DFT results

crystal & system & theory & number of vacant Mo sites left & number of vacant S sites left & number of atoms left out of place (interstitial, shifted or on another element's site) & number of atoms that took a like atom's site & final distance of the struck atom from its site [Å] \\
\hline
MoS2 & Mo primary knock-on atom (PKA), 2H, 6-fold S-coordinated PKA, 150 atoms, T = 0 K, r2SCAN+rVV10 lattice constants, PKA direction [-1 0.52 0.48 0.11] at 36° to a bond, impact parameter 0.9 Å on the Mo atom 3.0 Å ahead, one run, E_PKA = 32.6 eV & r2SCAN molecular dynamics & 1 & 0.00 & 1 & 0.00 & 3.1 \\